First-principles data

HSE06 gives PrBr2 (R3m) (remark: 4f levels left out) a calculated least direct gap of 1.54 eV.

r²SCAN+U gives CsCuAlF6 (Imma) a quadrupole coupling size (Cu) of 161 MHz, a highest NQR line (Cu) of 80.6 MHz, a field gradient Vzz (Al) of 1.67 ×10²¹ V/m², a field gradient's asymmetry (Al) of 0.04, a quadrupole coupling size (Al) of 5.91 MHz and a highest NQR line (Al) of 1.77 MHz.

r²SCAN+rVV10 gives Ca2PtGa (R3m) a mean Bader basin volume (Ca) of 24.0 Å³, a mean Bader basin volume (Pt) of 40.5 Å³ and a mean Bader basin volume (Ga) of 25.4 Å³.

r2SCAN predicts that LaCuAgSi2 (I-4m2) has a plasma frequency of 4.60 eV, a rms Fermi velocity of 7.43 ×10⁵ m/s, a resistivity times mean free path of 17.8 ×10⁻¹⁶ Ω m², a lowest plasma frequency of 4.53 eV, a highest plasma frequency of 4.63 eV and a resistivity times mean free path along best axis of 16.1 ×10⁻¹⁶ Ω m².

r2SCAN gives La4CuAl (P21/m) an interband ε2 (3 eV) of 9.6 and an interband ε2 (5 eV) of 4.8.

r²SCAN shifted to the HSE06 gap predicts that SrAlOsO6 (P312) has a refractive index at 589 nm (across c) of 2.21 and a refractive index at 589 nm (along c) of 2.45.

r²SCAN+rVV10 gives La3SbS2 (Immm) a mean Bader basin volume (La) of 23.4 Å³, a mean Bader basin volume (Sb) of 40.7 Å³ and a mean Bader basin volume (S) of 29.8 Å³.

r²SCAN+rVV10 predicts that ScI2 (P63mc) has a formation energy of -1.28 eV/atom.